Computed values

At the r2SCAN meta-GGA level, Li$_{5}$SbS$_{4}$ (Immm) shows a band gap E$_{g}$ neglecting spin-orbit coupling (r2SCAN) of 1.57 eV.

At the r2SCAN meta-GGA level, Zr4Fe3Ru (P4/mmm) shows a mean atoms-in-molecules (AIM) basin volume for Zr of 14.1 Å³, a mean atoms-in-molecules (AIM) basin volume for Fe of 18.0 Å³ and a mean atoms-in-molecules (AIM) basin volume for Ru of 21.5 Å³.

At the r2SCAN meta-GGA level, Ba$_{8}$PdAg$_{2}$Au (P2/m) shows a modulus of elasticity in shear of 6.7 GPa, an elastic modulus of 17.4 GPa, a Poisson's coefficient ν of 0.31, a theoretical density of 4.53 g/cc, a bulk modulus of 14.9 GPa and an A$_{U}$ of 0.37.

At the r2SCAN meta-GGA level, Sc5Rh4Ag (P4/mmm) shows an unscreened plasma energy of the conduction electrons of 4.28 eV, a lowest bulk plasmon energy of 11.29 eV, a plasmonic quality factor −ε$_{1}$/ε$_{2}$ at 633 nm of 0.65, an opaque-surface solar absorptance α$_{sol}$ of 40 %, a daylight transmittance of a 10 nm film of 48 % and a spectral width of the hyperbolic regime of 0.00 eV.

At the r2SCAN+U level, Rb2U3MoO12 (C2/m) shows a Curie temperature of 32 K, a mean-field estimate of the ordering temperature of 46 K, a θ$_{CW}$ of 46 K, a bandwidth of the spin-wave dispersion of 26 meV, a spin-wave exchange stiffness D of 82 meV Å² and an A$_{exch}$ of 0.20 pJ/m.

At the r2SCAN meta-GGA level, PdAg$_{4}$Au$_{4}$ (I4/mmm) shows a N(E$_{F}$) of 0.24 per eV per atom.

According to r2SCAN meta-GGA, AgZn$_{8}$Ga$_{2}$ (C2/m) has a spectral width of the hyperbolic regime of 0.00 eV and a mean imaginary dielectric constant ε₂ due to interband transitions at wavelengths of 800 to 2500 nm of 72.

According to r2SCAN+rVV10 shifted to the HSE06 gap, Fr$_{2}$PdS$_{2}$ (Immm) has a computed absorption threshold measured from the band-gap energy of 0.70 eV, a direct optical absorption onset E$_{onset}$ at 10 μm⁻¹ of 3.28 eV, a direct absorption coefficient at 589 nm of 0.00 per μm and a η$_{max}$ of an ideal 0.5 μm thick solar cell (direct transitions only) of 5.5 %.

According to r2SCAN meta-GGA, MgZr$_{4}$Pd (P4/mmm) has a N(E$_{F}$) of 0.78 per eV per atom.

According to r2SCAN+U, Ba2MnSi2O7 (P-421m) has a Mn quadrupolar coupling constant C$_{Q}$ (absolute value) of 47.3 MHz, a highest zero-field quadrupole resonance frequency of the Mn nuclei of 14.2 MHz, an electric field gradient (EFG) V$_{zz}$ at silicon nuclei of 3.38 ×10²¹ V/m² and an EFG asymmetry parameter η at the Si site of 0.75.

According to r2SCAN+rVV10, SrHI$_{2}$ (C2/m) has an n-type DOS effective mass of 1.3 m₀, a conduction-band effective DOS at 300 K of 3.5e+19 cm⁻³, an energy separation between the two lowest conduction bands of 0.22 eV, an effective mass of a hole (m*$_{h}$) of 1.2 m₀, a valence band DOS mass of 1.5 m₀ and a N$_{v}$ at 300 K of 4.5e+19 cm⁻³.

At the r2SCAN meta-GGA level, Zr$_{2}$Nb (C2/m) (remark: metallic, and in good metals electrons carry most of the heat) shows a B/G of 3.15, a longitudinal wave velocity of 4.60 km/s, a v$_{t}$ of 2.17 km/s, a mean acoustic wave velocity of 2.44 km/s, a Debye temperature T$_{D}$ of 262 K and a κ$_{min}$ of 0.65 W m⁻¹ K⁻¹.

According to r2SCAN+rVV10, Tl$_{3}$CeBr$_{7}$ (Cm) has an atomic volume of 34.7 Å3/atom.

At the r2SCAN meta-GGA level, Co4Pt5 (I4/mmm) shows an enthalpy of formation of -0.10 eV per atom.

According to r2SCAN meta-GGA, La$_{5}$CoAu$_{2}$ (Pbam) has a mean atoms-in-molecules (AIM) basin volume for La of 27.0 Å³, a mean atoms-in-molecules (AIM) basin volume for Co of 25.1 Å³ and a mean atoms-in-molecules (AIM) basin volume for Au of 36.3 Å³.

At the r2SCAN meta-GGA level, Ca$_{5}$Pt$_{3}$ (I4/mcm) shows a computed band-gap energy (incl. SOC) of 0.00 eV.

According to r2SCAN meta-GGA, LaMg$_{8}$Zn$_{4}$ (I4/mmm) has a mean atoms-in-molecules (AIM) basin volume for La of 27.9 Å³, a mean atoms-in-molecules (AIM) basin volume for Mg of 9.9 Å³ and a mean atoms-in-molecules (AIM) basin volume for Zn of 37.0 Å³.

According to r2SCAN meta-GGA, La$_{3}$AgAl$_{3}$Ge$_{2}$ (P$\bar{6}$2m) has an atomic volume of 23.4 Å3/atom.

At the r2SCAN meta-GGA level, SrY$_{3}$Ir$_{8}$ (R3m) shows an ε$_{2}$^inter(0.5 eV) of 70, an ε$_{2}$^inter(0.75 eV) of 67, an ε$_{2}$^inter(1 eV) of 58, an ε$_{2}$^inter(1.25 eV) of 56, an ε$_{2}$^inter(1.5 eV) of 53 and an ε$_{2}$^inter(2 eV) of 33.

According to r2SCAN meta-GGA, Cm$_{4}$TiO$_{4}$Se$_{4}$ (C2/m) has an O 2p electron count per atom (filled states) of 4.8, a DOS-weighted average of E − E$_{VBM}$ over occupied O 2p states of -3.94 eV, a Se 4p electron count per atom (filled states) of 4.6 and a DOS-weighted average of E − E$_{VBM}$ over occupied Se 4p states of -1.87 eV.

At the r2SCAN meta-GGA level, MoRuRhPt (Pmmm) shows an ε$_{2}$^inter(0.5 eV) of 85, an ε$_{2}$^inter(0.75 eV) of 76, an ε$_{2}$^inter(1 eV) of 80, an ε$_{2}$^inter(1.25 eV) of 62, an ε$_{2}$^inter(1.5 eV) of 56 and an ε$_{2}$^inter(2 eV) of 48.

At the r2SCAN meta-GGA level, Sr$_{2}$CuTaS$_{5}$ (Cmc2$_{1}$) shows an average Bader charge of Sr of 1.53 e, an average Bader charge of Cu of 0.52 e, an average Bader charge of Ta of 2.15 e and an average Bader charge of S of -1.15 e.

According to r2SCAN meta-GGA, Ba$_{2}$InGe$_{2}$ (P4/mbm) has a ħω_p of 2.62 eV, an RMS Fermi velocity of 3.86 ×10⁵ m/s, a λ × ρ$_{0}$ of 30.6 ×10⁻¹⁶ Ω m², an ω$_{p}$,min of 2.16 eV, a maximum plasma energy ħω_p of 2.83 eV and a best-axis ρλ of 27.9 ×10⁻¹⁶ Ω m².

At the r2SCAN meta-GGA level, PtSn$_{6}$Sb (C2/m) shows a ħω_p of 3.16 eV, an RMS Fermi velocity of 5.54 ×10⁵ m/s, a λ × ρ$_{0}$ of 29.3 ×10⁻¹⁶ Ω m², an ω$_{p}$,min of 3.00 eV, a maximum plasma energy ħω_p of 3.33 eV and a best-axis ρλ of 26.6 ×10⁻¹⁶ Ω m².